DFT results

With DD-r2SCANH with spin-orbit coupling, we obtain for cubic AlRb<sub>3</sub>F<sub>6</sub> [Fm-3m] a theoretical band gap of 12.34 eV.
Calculations on monoclinic CaRaI<sub>4</sub> [P2/c] with DD-RSH-CAM with spin-orbit coupling yield a theoretical band gap of 5.66 eV.
With HSE06 hybrid DFT, we obtain for monoclinic Li<sub>5</sub>GeN<sub>3</sub> [Cc] a theoretical band gap of 3.98 eV.
Calculations on rhombohedral Ni<sub>3</sub>Tl<sub>2</sub>F<sub>8</sub> [R-3m] with r2SCAN+rVV10 yield a theoretical band gap of 2.59 eV.